Calculated properties

| compound | system | theory | remark | result |
|---|---|---|---|---|
| diamond(100)-(2×1), with one F on each dimer atom | etch step (*C)2CF2 + H(g) → (*C)CHF2 + *C• (H• breaking the C-C back bond; once the site has reacted with 1 F2), 1.01 nm² cell | r2SCAN+rVV10 | - | C-H separation at the saddle point (bond formed in the reaction) 1.56 angstrom; C-C distance at the transition state, a bond that the reaction breaks 1.62 angstrom; lower bound on the imaginary frequency of the first-order saddle point 823 cm^-1 |
| 3C-SiC(001)-2×1, otherwise covered with H | reaction CH3* + H* → CH4(g) (recombinative desorption) at the two atoms of one dimer (Si-CH3 and Si-H), 1.52 nm² simulation cell | r2SCAN+rVV10 | other bonds change too | d(C–H) at the TS (bond formed) 1.35 angstrom; TS bond length of the Si–C bond that is cleaved 2.11 angstrom; TS bond length of the Si–H bond that is cleaved 2.04 angstrom; minimum possible magnitude of the imaginary frequency at the saddle point 1133 cm^-1 |